First-principles data

Within r²SCAN+rVV10, Sr+Si co-substituted AlN in the zinc blende structure (cation site fractions: Sr 4.17%, Si 4.17%) (0 GPa, Al<sub>44</sub>Sr<sub>2</sub>Si<sub>2</sub>N<sub>48</sub> quasirandom supercell, single configuration) is found to have a unit-cell volume per cation site of 21.34 Å3. non-polar orthorhombic (Pbcn) HfO2 with Sc on 6.25% of the cation sites and Mo on 3.12% of the cation sites (stress-free, one quasi-random Hf29Sc2MoO64 cell) was studied in r²SCAN+rVV10, where its unit-cell volume per cation site equals 36.29 Å3. wurtzite AlN with Ca on 16.7% of the cation sites and Ge on 16.7% of the cation sites (stress-free, one quasi-random Al32Ca8Ge8N48 cell, lowest unconstrained path found for polarization reversal in 48 formula units) was studied in r²SCAN+rVV10, where its V‡ per cation site equals 23.29 Å3, its axial ratio c/a of the saddle-point configuration equals 1.609 and its calculated electronic band gap (at the transition state) equals 2.1 eV. Within r²SCAN+rVV10, cubic rocksalt (B1) ZnO doped with titanium on 4.17% of the cation sites, charge-balanced by vacancies on 4.17% of the cation sites (0 GPa, Zn<sub>44</sub>Ti<sub>2</sub>O<sub>48</sub> quasirandom supercell, single configuration) is found to have a unit-cell volume per cation site of 19.15 Å3.